First-principles data

zircon-type ScVO4 [I41/amd], Pb substituting for Sc, 25% Pb by PBEsol+U (remark: doubtful) → total spin magnetic moment of the cell 0.149 μ_B, maximum site-projected spin moment 0.041 μ_B
In2Cs4SeCl9 [No. 8], far pair by AM05 → total spin magnetic moment of the cell 2 μ_B, maximum site-projected spin moment 0.507 μ_B